Computed values

formula	system	method	result
β-Si$_{3}$N$_{4}$(0001) with NH$_{2}$ at 6.0 × 10¹⁴ cm⁻² and NH at 6.0 × 10¹⁴ cm⁻²	reaction N-Ti(NMe2)3* + NH3 + NH3 → N-Ti(NH2)(NMe2)2* + HNMe2 + NH3 (co-reactant's ligand exchange; following N-H* + Ti(NMe2)4 → N-Ti(NMe2)3* + HNMe2; the grafted Ti is bonded to one NH of the surface), 1.50 nm² cell	r²SCAN+rVV10	calculated gap of the thin slab with its surface states (before the step) 2.84 eV; calculated gap of the thin slab with its surface states (after the step, with any gaseous product gone) 3.09 eV
α-cristobalite SiO$_{2}$(101) surface with 4.9 single silanol groups/nm²	reaction O-SiH2(NEt2)* + NH3 → O-SiH(NH2)(NEt2)* + H2 (co-reactant's ligand exchange; following O-H* + SiH2(NEt2)2 → O-SiH2(NEt2)* + HNEt2; the grafted Si is bonded to one O of the surface), 1.63 nm² cell	HSE06-D3(BJ)//r²SCAN+rVV10	calculated gap of the thin slab with its surface states (before the step) 6.03 eV; highest occupied level of the slab (before the step, relative to vacuum) -6.91 eV; lowest unoccupied level of the slab (before the step, relative to vacuum) -0.88 eV; calculated gap of the thin slab with its surface states (at the transition state) 5.00 eV; calculated gap of the thin slab with its surface states (after the step, with any gaseous product gone) 5.06 eV; highest occupied level of the slab (after the step, with any gaseous product gone, relative to vacuum) -5.95 eV